Computed values

Calculations on the reaction O-H* + SiI4 → O-SiI3* + HI (first ligand exchange) on amorphous SiO2 with 4.1 × 10¹⁴ OH groups/cm² (cell area 1.45 nm²) with r²SCAN+rVV10 (remark: this method missed its lab check on barriers; one patch of a glass that a learned potential made) yield a barrier height ΔE‡ referenced to the adsorbed reactant state of 1.21 eV, an E_TS relative to the separated reactants of 0.42 eV, a backward activation energy from the adsorbed product complex of 1.20 eV and a largest energy rise from any state to any later state along the reaction coordinate, including product desorption of 1.21 eV.